{"formula": "oxygen interstitial close to the amorphous Al2O3/amorphous InGaZn4O7 interface", "case": "0.7 Å into the amorphous Al2O3 from interface 1, bonded to 1 Al + 3 Zn at charge +1, bonded to 1 Al + 1 Ga + 1 Zn at charge -2", "xc": "TASK", "remark": "one site in one model; shallow levels aren't counted", "stable charge state at the a-InGaZn4O7 VBM [e]": -1, "stable charge state at the CBM of amorphous InGaZn4O7 [e]": -2}
{"formula": "N_O near the a-HfO2/a-InGaZn4O7 interface", "case": "0.5 Å from interface 1 on the amorphous InGaZn4O7 side", "xc": "HISS", "remark": "one site in one model; shallow levels aren't counted; the defect moves or rebonds away from this site; a more oxidized form may be more stable; its depth differs with its charge", "stable charge state at the a-InGaZn4O7 VBM [e]": 5}